Calculated properties

* ordered Hf₂Fe₂AuRhAl₀.₅In₁.₅ (space group Fmm2, orthorhombic): PBEsol (remark: doubtful) density of states within about 0.4 eV of the Fermi level 0.682 states/eV per atom, spin polarisation near the Fermi level -19.86 %, largest spin moment on one atom 1.747 μB
* Ga₇N₅P₂ (space group I4̄m2, tetragonal), uniaxially strained by -1% along [001]: r2SCAN density of states within about 0.4 eV of the Fermi level 0.062 states/eV per atom, energy relative to the unstrained cell 0.617 meV/atom, uniaxial stress, positive in tension -1.248 GPa
* Zn2Ni12CuAg (space group Cmmm), -2.25% biaxial strain in the (001) plane, other dimensions held: PBEsol density of states within about 0.4 eV of the Fermi level 1.301 states/eV per atom, spin polarisation near the Fermi level -39.38 %, largest spin moment on one atom 0.445 μB, energy relative to the unstrained cell 16.76 meV/atom, mean in-plane stress, positive in tension -11.46 GPa
* V3Se (space group I-42m), +4.5% uniaxial strain along [001], other dimensions held: SCAN+rVV10 density of states within about 0.4 eV of the Fermi level 0.847 states/eV per atom
* silver cadmium bismuth oxide Ag₃Cd₂BiO₆ (space group C2/m, monoclinic): PBEsol density of states within about 0.4 eV of the Fermi level 0.243 states/eV per atom, shear modulus (Hill average) 21.52 GPa, Young's modulus (Hill average) 60.28 GPa, Poisson's ratio (Hill average) 0.401, longitudinal speed of sound in a polycrystal 4.133 km/s, transverse speed of sound in a polycrystal 1.682 km/s
* GdSn₃ intermetallic (space group P4/mmm, tetragonal), uniaxial strain ∥ [110]: -1.5%, transverse dimensions constant: PBEsol+U+SOC density of states within about 0.4 eV of the Fermi level 0.473 states/eV per atom, largest spin moment on one atom 6.904 μB, largest orbital moment on one atom, in size 0.004 μB
* HfNi6Ge6 (space group P6/mmm), +1.5% biaxial strain in the (0001) plane, other dimensions held: HSE06 density of states within about 0.4 eV of the Fermi level 0.393 states/eV per atom, energy relative to the unstrained cell 6.322 meV/atom, mean in-plane stress, positive in tension 5.030 GPa
* CuInSbTe4 (space group Imma): TASK density of states within about 0.4 eV of the Fermi level 0.494 states/eV per atom